Task: estimate the B3LYP-D4/C-PCM result for the intermediate in the aqueous cleavage of the Ga-N bond of GaF2(H2O)-NHGa(OH)2(H2O) (a cluster model of GaN) by H2O2 (keeping its O-O bond) (3 further explicit waters, etchant at 1 mol/L, a path on which the metal first binds the new group; at this point: with the bond whole and a new group other than water on the metal).
Answer: Ga-N distance (bond to the leaving group) 1.979 Å